Calculations on SrCa2Tl (space group I-4, #82) (temperature: 300) with PET-OMAD, anharmonic (SCPH) (on a structure that the potential relaxed and DFT didn't) yield a lowest static frequency in the superlattice at 300 K by SCPH in a learned potential of 14 cm⁻¹, a static frequency of the softest mode that doubles the cell at 300 K by SCPH in a learned potential of 14 cm⁻¹, an anharmonicity σ at 300 K by SCPH in a learned potential of 0.32, a vibrational free energy at 300 K by SCPH in a learned potential of -69.8 meV per atom and a temperature from which it is stable by SCPH in a learned potential of 0.0 K. With PET-MAD, anharmonic (SCPH), on a structure that the potential relaxed and DFT didn't, we obtain for CsAsF6 (space group P3m1, #156) (temperature: 300) a lowest static frequency in the superlattice at 300 K by SCPH in a learned potential of 15 cm⁻¹, a static frequency of the softest mode that doubles the cell at 300 K by SCPH in a learned potential of 15 cm⁻¹, a static frequency of the lowest optical mode at Γ, if it's polar, at 300 K by SCPH in a learned potential of 21 cm⁻¹, an anharmonicity σ, with zero-point motion, at 300 K by SCPH in a learned potential of 0.30, a vibrational free energy at 300 K by SCPH in a learned potential of 6.0 meV per atom and a temperature from which it is stable by SCPH in a learned potential of 0.0 K. With PET-MAD, anharmonic (SCPH) (on a structure that the potential relaxed and DFT didn't), we obtain for BaCu2O2 (space group C222, #21) (temperature: 300) a lowest static frequency in the superlattice at 300 K by SCPH in a learned potential of -10 cm⁻¹, a static frequency of the softest mode that doubles the cell at 300 K by SCPH in a learned potential of -10 cm⁻¹, a static frequency of the lowest optical mode at Γ, if it's polar, at 300 K by SCPH in a learned potential of 35 cm⁻¹, an anharmonicity σ at 300 K by SCPH in a learned potential of 0.27 and a temperature from which it is stable by SCPH in a learned potential of 470 K.